First-principles data

## Mn2GaV2Se8 (Imm2)
r2SCAN results
number of 3d electrons per manganese atom in filled states: 5.3
centroid of the occupied Mn 3d PDOS (EF = 0): -3.53 eV
number of 4s electrons per gallium atom in filled states: 1.1
centroid of the occupied Ga 4s PDOS (EF = 0): -7.89 eV
number of 4p electrons per gallium atom in filled states: 1.7
number of 3d electrons per vanadium atom in filled states: 3.7

## S2Ta (R-3m)
r2SCAN+rVV10 results
CIE L*: 71
a*: -3
CIELAB yellow-blue coordinate b*: 23
C*: 23